CrTiCN [R3m, rhombohedral], (11-20) surface, 7.4 Å film by PBEsol (remark: not the ground state) => average distance from each atom to its closest neighbor 1.895 Å, separation of the film's two opposite outermost atomic planes 5.965 Å, min. internuclear distance 1.765 Å
Si<sub>2</sub>CGe [P3m1, trigonal], (11-20) surface, 7.0 Å film by PBEsol => average distance from each atom to its closest neighbor 1.982 Å, separation of the film's two opposite outermost atomic planes 6.886 Å, min. internuclear distance 1.801 Å